Simulation summary

Task: estimate the HSE06 result for In at the Ga position complexed with In at the Ga position (In(Ga)–In(Ga)) in wurtzite gallium mononitride in #186.
Answer: E_b for In(Ga)^{0} + In(Ga)^{0} ⇌ (In(Ga)–In(Ga))^{0} (positive means attraction) -0.06 eV

Task: estimate the r2SCAN result for Ta on Zr's site next to interstitial O in monoclinic ZrO2 in P21/c.
Answer: E_b for Ta(Zr)^{+} + O(i)^{+} ⇌ (Ta(Zr)–O(i))^{2+} (positive means attraction) -0.17 eV and E_b for Ta(Zr)^{+} + O(i)^{2-} ⇌ (Ta(Zr)–O(i))^{-} (positive means attraction) 0.41 eV

Q: What does PBE0 give for N on O's site next to interstitial H in monoclinic HfO2 in P21/c?
A: The E_b for N(O)^{+} + H(i)^{+} ⇌ (N(O)–H(i))^{2+} (positive means attraction) is 0.77 eV, the E_b for N(O)^{-} + H(i)^{+} ⇌ (N(O)–H(i))^{0} (positive means attraction) is 0.94 eV and the E_b for N(O)^{-} + H(i)^{-} ⇌ (N(O)–H(i))^{2-} (positive means attraction) is -0.11 eV.

Task: estimate the r2SCAN result for a vacancy of Si next to interstitial O in 4H-SiC in P63mc (remark: v_Si–O_i(-2) can rearrange into a lower defect; v_Si–O_i can rearrange into a lower defect; v_Si can rearrange into a lower defect).
Answer: E_b for V(Si)^{2-} + O(i)^{0} ⇌ (V(Si)–O(i))^{2-} (positive means attraction) 2.19 eV

Task: estimate the HSE06 result for S at the P position complexed with the P vacancy (S(P)–V(P)) in cubic indium monophosphide in #216 (remark: the host may rearrange around S_P–v_P(0)).
Answer: E_b for S(P)^{+} + V(P)^{-} ⇌ (S(P)–V(P))^{0} (positive means attraction) 0.41 eV

Q: What does r2SCAN give for C at the Al position complexed with H at an interstitial site (C(Al)–H(i)) in sapphire (aluminum(III) oxide)?
A: The E_b for C(Al)^{-} + H(i)^{+} ⇌ (C(Al)–H(i))^{0} (positive means attraction) is 4.12 eV.

Q: What does PBE0 give for F at the O position complexed with the Zr vacancy (F(O)–V(Zr)) in HfZrO4 (hafnium zirconate) in #7 (modeled as an ordered alloy) (remark: the host may rearrange around F_O–v_Zr(0); F_O–v_Zr can rearrange into a lower defect; the host may rearrange around v_Zr(-1); v_Zr can rearrange into a lower defect)?
A: The E_b for F(O)^{+} + V(Zr)^{-} ⇌ (F(O)–V(Zr))^{0} (positive means attraction) is 0.97 eV.

Q: What does HSE06 give for N at the O position complexed with Zr at the Si position (N(O)–Zr(Si)) in alpha-quartz silicon(IV) oxide?
A: The E_b for Fermi energy at the valence band edge (positive means attraction) is 1.66 eV, the E_b for Fermi energy at mid-gap (positive means attraction) is -0.16 eV, the E_b for Fermi energy at the conduction band edge (positive means attraction) is -0.44 eV and the E_b for neutral pair from neutral constituents (positive means attraction) is -0.34 eV.

Task: estimate the PBE0 result for Al on B's site next to a vacancy of N in h-BN in P63/mmc (remark: Al_B–v_N(-1) has rearranged away from the named sites).
Answer: E_b for Al(B)^{0} + V(N)^{-} ⇌ (Al(B)–V(N))^{-} (positive means attraction) 3.42 eV

Q: What does HSE06 give for F at the O position complexed with an O interstitial (F(O)–O(i)) in beta-gallium sesquioxide (remark: the host may rearrange around F_O–O_i(+2))?
A: The E_b for F(O)^{+} + O(i)^{+} ⇌ (F(O)–O(i))^{2+} (positive means attraction) is -0.18 eV.

Task: estimate the HSE06 result for Be at the Ga position complexed with C at the As position (Be(Ga)–C(As)) in cubic gallium monoarsenide.
Answer: E_b for Be(Ga)^{-} + C(As)^{-} ⇌ (Be(Ga)–C(As))^{2-} (positive means attraction) -0.56 eV

Q: What does r2SCAN give for Pd on Si's site next to interstitial H in diamond cubic Si in Fd-3m?
A: The E_b for Pd(Si)^{0} + H(i)^{+} ⇌ (Pd(Si)–H(i))^{+} (positive means attraction) is 1.21 eV, the E_b for Pd(Si)^{-} + H(i)^{+} ⇌ (Pd(Si)–H(i))^{0} (positive means attraction) is 1.58 eV and the E_b for Pd(Si)^{0} + H(i)^{-} ⇌ (Pd(Si)–H(i))^{-} (positive means attraction) is 1.44 eV.

Task: estimate the HSE06 result for the Al vacancy complexed with H at an interstitial site (V(Al)–H(i)) in 2H-aluminium nitride (remark: v_Al can rearrange into a lower defect).
Answer: E_b for V(Al)^{0} + H(i)^{+} ⇌ (V(Al)–H(i))^{+} (positive means attraction) 2.55 eV, E_b for V(Al)^{-} + H(i)^{+} ⇌ (V(Al)–H(i))^{0} (positive means attraction) 3.53 eV, E_b for V(Al)^{2-} + H(i)^{+} ⇌ (V(Al)–H(i))^{-} (positive means attraction) 4.05 eV and E_b for V(Al)^{3-} + H(i)^{+} ⇌ (V(Al)–H(i))^{2-} (positive means attraction) 4.60 eV

Task: estimate the HSE06 result for a B substitutional complexed with O at an interstitial site (B(Ge)–O(i)) in diamond-cubic germanium.
Answer: E_b for Fermi energy at the valence band edge (positive means attraction) 0.99 eV, E_b for Fermi energy at mid-gap (positive means attraction) 0.99 eV, E_b for Fermi energy at the conduction band edge (positive means attraction) 0.99 eV and E_b for neutral pair from neutral constituents (positive means attraction) 0.99 eV

Task: estimate the HSE06 result for N at the O position complexed with Y at the Zr position (N(O)–Y(Zr)) in ZrSiO4 (zirconium(IV) silicate) in #141.
Answer: E_b for N(O)^{+} + Y(Zr)^{-} ⇌ (N(O)–Y(Zr))^{0} (positive means attraction) 0.34 eV, E_b for N(O)^{0} + Y(Zr)^{-} ⇌ (N(O)–Y(Zr))^{-} (positive means attraction) -0.18 eV and E_b for N(O)^{-} + Y(Zr)^{-} ⇌ (N(O)–Y(Zr))^{2-} (positive means attraction) -0.67 eV

Task: estimate the HSE06 result for O at an interstitial site complexed with O at an interstitial site (O(i)–O(i)) in β-trisilicon tetranitride (remark: O_i–O_i can rearrange into a lower defect; the host may rearrange around O_i(-2)).
Answer: E_b for Fermi energy at mid-gap (positive means attraction) 0.92 eV

Q: What does r2SCAN give for Al at the Sc position complexed with N at the O position (Al(Sc)–N(O)) in C-type scandium sesquioxide?
A: The E_b for Al(Sc)^{0} + N(O)^{4+} ⇌ (Al(Sc)–N(O))^{4+} (positive means attraction) is 0.66 eV, the E_b for Al(Sc)^{0} + N(O)^{2+} ⇌ (Al(Sc)–N(O))^{2+} (positive means attraction) is 0.56 eV, the E_b for Al(Sc)^{0} + N(O)^{0} ⇌ (Al(Sc)–N(O))^{0} (positive means attraction) is 0.13 eV and the E_b for Al(Sc)^{0} + N(O)^{-} ⇌ (Al(Sc)–N(O))^{-} (positive means attraction) is -0.14 eV.

Task: estimate the HSE06 result for a vacancy of As next to interstitial H in cubic BAs in F-43m (remark: v_As–H_i(-1) can rearrange into a lower defect; v_As–H_i can rearrange into a lower defect; v_As(0) can rearrange into a lower defect).
Answer: E_b for V(As)^{0} + H(i)^{-} ⇌ (V(As)–H(i))^{-} (positive means attraction) 3.87 eV

Task: estimate the HSE06 result for Si at the Ge position complexed with Si at the Ge position (Si(Ge)–Si(Ge)) in alpha-quartz germanium(IV) oxide.
Answer: E_b for Si(Ge)^{0} + Si(Ge)^{0} ⇌ (Si(Ge)–Si(Ge))^{0} (positive means attraction) 0.00 eV

Task: estimate the HSE06 result for B at the Si position complexed with P at the Si position (B(Si)–P(Si)) in zircon-type hafnium(IV) silicate (remark: some electrons of B_Si–P_Si(-4) may be the host's own; B_Si–P_Si(-4) may not be converged; some electrons of P_Si(-5) may be the host's own; P_Si(-5) may not be converged).
Answer: E_b for Fermi energy at the conduction band edge (positive means attraction) -1.24 eV

Q: What does HSE06 give for F on O's site next to Mg on Zn's site in wurtzite ZnO in P63mc?
A: The E_b for F(O)^{+} + Mg(Zn)^{0} ⇌ (F(O)–Mg(Zn))^{+} (positive means attraction) is 0.06 eV.

Task: estimate the PBE0 result for Mo at the In position complexed with the In vacancy (Mo(In)–V(In)) in c-diindium trioxide.
Answer: E_b for Mo(In)^{+} + V(In)^{-} ⇌ (Mo(In)–V(In))^{0} (positive means attraction) 3.64 eV